First-principles data

1. amorphous SiO2/HfO2 with a mixed-oxide dipole layer (75% Te, 25% Zr): DFT (r2SCAN) (remark: a learned potential made the glass) extra thickness 3.36 Å, energy per cation with respect to the bulk crystalline oxide -0.151 eV
2. amorphous SiO2/HfO2 with an oxide layer of 75% Nb and 25% Ti: DFT (r2SCAN) (remark: a learned potential made the glass) extra thickness 3.16 Å, energy per cation with respect to the bulk crystalline oxide 0.058 eV
3. amorphous SiO2/HfO2 with an oxide layer of 75% Ag and 25% Sm: DFT (r2SCAN) (remark: a learned potential made the glass) extra thickness 2.15 Å, energy per cation with respect to the bulk crystalline oxide -0.008 eV